Calculated properties

A Li atom occupying a Hf lattice site in monoclinic hafnia (q = -3, point group C1) was studied in DFT-r2SCAN, where its smallest bond length r(Li–O) at the defect centre equals 1.937 Å and its net integrated spin magnetization equals 0 μB.